Calculated properties

- NbWB [Cmcm]: r2SCAN imaginary part of the interband dielectric function at 3 eV 19, imaginary part of the interband dielectric function at 5 eV 18
- Tl3OsCl7 [Cm, No. 8]: r2SCAN+rVV10 6s orbital population per Tl atom (occupied states) 1.9, centroid of the occupied Tl 6s PDOS (E_VBM = 0) -4.15 eV, 6p orbital population per Tl atom (occupied states) 0.8, 5d orbital population per Os atom (occupied states) 6.1, centroid of the occupied Os 5d PDOS (E_VBM = 0) -3.60 eV, 3p orbital population per Cl atom (occupied states) 5.3